pristine monoclinic HfO2(-111), C atom (in C2H6N; bonded to 3 H and N; one of 2 alike) of the adsorbed product of the step Sn(NMe2)4 → Sn(NMe2)3* + NMe2*, adsorption density 0.76 nm⁻² by r2SCAN on r2SCAN+rVV10 geometries (remark: the product may have lower forms) → Bader charge of C (ground state) 0.42 e, Bader charge of C (with the core hole, counting its charge) -0.73 e, adsorbate's gain of Bader electrons with the core hole (which overstates the charge transfer) 0.19, range of the initial-state C 1s shifts over the like atoms (highest less lowest) 0.29 eV
bare AlN(10-10), C atom (in C5H2F5O2; bonded to 3 F and C) of reacted hexafluoroacetylacetone (enol) (split into C5H2F5O2 (on Al and N) and F (on Al)), coverage 1.08 per nm² by r2SCAN on r2SCAN+rVV10 geometries (remark: other products may be lower) → Bader charge of C (ground state) 1.75 e